First-principles data

gaseous GaMe2(dmp), name: (3-dimethylaminopropyl)dimethylgallium
functional: binary-encounter-Bethe (BEB) theory on G0W0 levels//ωB97X-D3(BJ)
remark: not checked against measurements
σ$_{ion}$ (total, electron impact, 10 eV): 0.408 Å²
σ$_{ion}$ (total, electron impact, 12 eV): 1.30 Å²
σ$_{ion}$ (total, electron impact, 15 eV): 4.08 Å²
σ$_{ion}$ (total, electron impact, 20 eV): 10.0 Å²
σ$_{ion}$ (total, electron impact, 30 eV): 18.7 Å²
σ$_{ion}$ (total, electron impact, 50 eV): 25.5 Å²

clean (110) surface of GaSb, etch step *Ga + *SbH2 + HF(g) → *Ga-F + SbH3(g) (HF turning SbH2 into SbH3; once the site has reacted with 2 HF), 1.58 nm² cell
functional: r2SCAN+rVV10
remark: not checked against measurements; the reference surface relaxed to a lower form
binding energy of the reactant on the surface before reaction (negative if bound): -0.53 eV
energy of reaction between the separated reactants and the separated products: 1.08 eV
energy change from the separated reactants to the products as adsorbed, desorption not included: 0.17 eV

SiO$_{2}$ on the (0001) and (000-1) surfaces of 4H-SiC, Si atom (bonded to 3 O at 1.64 to 1.66 Å and 1 Si at 2.59 Å; 1.9 Å from the defect's centre; 2.1 Å into the amorphous SiO2 from the interface at the Si face (0001) of 4H-SiC) at an O vacancy with added F (charge -1; 0.8 Å into the amorphous SiO2 from the interface at the Si face (0001) of 4H-SiC) in a stack
functional: DFT-HSE06
remark: one small model of the interface; the passivant doesn't stay bonded at the defect
ground-state intrinsic atomic orbital (IAO) charge on the silicon atom: 1.39 e

hydrogenated amorphous Si network (H$_{12}$Si$_{108}$) in which 10% of the atoms are H, reaction Si-H + HCl → Si-Cl + H2 of one molecule with one Si-H bond, at one 1.49 Å bond picked for a low transition state, with the attacked Si bonded to H at 1.49, Si at 2.40, Si at 2.44 and Si at 2.47 Å, and the leaving H to 1 Si
functional: transition-state theory on r2SCAN+rVV10
remark: not checked against measurements; a learned potential made the glass; other bonds change too; the highest of 2 saddles; a higher saddle may lie on the way; no tunnelling or back reaction
log₁₀ A (pre-exponential factor A in s⁻¹, with zero-point correction, 25 °C): 12.5
log10(k/s⁻¹) at 400 °C, with the molecule already next to the bond: 4.6
log₁₀ A (pre-exponential factor A in s⁻¹, with zero-point correction, 400 °C): 12.2
log10(k/s⁻¹) at 900 °C, with the molecule already next to the bond: 7.8
log₁₀ A (pre-exponential factor A in s⁻¹, with zero-point correction, 900 °C): 12.2

amorphous In-Zn-O with In:Zn = 1:2, Zn atom (bonded to 4 O; 2.93 Å from the defect) at an O vacancy holding one H (charge +1; as H on metal; the missing O was bonded to 2 In and 2 Zn; nearest metals Zn at 2.0 Å, In at 2.1 Å, Zn at 2.1 Å, In at 2.5 Å and Zn at 2.9 Å)
functional: DFT-r2SCAN
remark: such values missed their lab check; a learned potential made the glass
C_Q (e²qQ/h) of ⁶⁷Zn: 21.4 MHz
asymmetry parameter η of the electric field gradient tensor: 0.45

reaction of the SiO$_{2}$ model cluster Si(OSiH$_{3}$)$_{3}$-OSiH$_{3}$ with two molecules of HF in water that breaks the Si–O bond, 3 further explicit waters, etchant at 1 mol/L, its parts already together, associative path
functional: r2SCAN-D4/SMD//B3LYP-D4
remark: this method missed its lab check; the change with temperature is unreliable
log10 k (Eyring, per bond, k in s⁻¹, 80 °C, 1 M preassociated etchant): 1.8

W(110) with O occupying threefold hollows at half-monolayer coverage, (2×1), band of the Si-O stretch of O bonded to Si and three W (mixed with the symmetric W-O stretch of O bonded to Si and three W; one mode per cell) at the reacting site after the step SiMe3(NMe2) → SiMe3* + NMe2*, 1.1 nm² cell
functional: rev-vdW-DF2
remark: not checked against measurements; the product may have lower forms
infrared band strength per cell for out-of-plane polarisation: 84 km/mol

amorphous In-Ga-O with In:Ga = 2:1, O atom (bonded to 3 Ga; 2.81 Å from the defect) at an O vacancy holding two H (charge +2; as one H on metal and a hydroxyl; the missing O was bonded to 2 In and 2 Ga; nearest metals Ga at 1.8 Å, Ga at 1.9 Å, In at 2.7 Å, In at 3.2 Å and Ga at 3.5 Å)
functional: DFT-r2SCAN
remark: such values missed their lab check; a learned potential made the glass; includes a lasting rearrangement of the glass
¹⁷O quadrupole coupling C_Q (eQV_zz/h): 7.06 MHz
asymmetry parameter η of the electric field gradient tensor: 0.43